Computed values

amorphous HfO₂ with no terminating surface groups, reaction Ru(tmm)(CO)3 → RuC7H6O3* (in which its C bonds to the surface's O; Ru(tmm)(CO)3 = tricarbonyl(trimethylenemethane)ruthenium), 1.19 nm² surface unit cell by HSE06-D3(BJ)//r2SCAN+rVV10 (remark: r2SCAN+rVV10 missed its lab check on barriers; one patch of a glass that a learned potential made; the adsorbed molecule has a nearly broken bond) -> activation energy from the adsorbed state 0.42 eV
bare cubic TaN(100), distorted, reaction HfCp2Cl2 → C10H9Cl2Hf* + H* (by C-H scission, with the H going to the surface's N; HfCp2Cl2 = dichlorobis(cyclopentadienyl)hafnium), 1.54 nm² cell by rev-vdW-DF2//r2SCAN+rVV10 (remark: r2SCAN+rVV10 missed its lab check on barriers; a structure isn't fully relaxed; its electronic state is in doubt; the ideal slab's distortion is peculiar to this cell) -> activation energy from the adsorbed state 0.72 eV, saddle-point energy relative to the isolated reactants -1.49 eV